{"compound": "InGa3Al2P6", "space_group": "Cm", "method": "DFT-PBEsol", "bulk modulus B [GPa]": 82}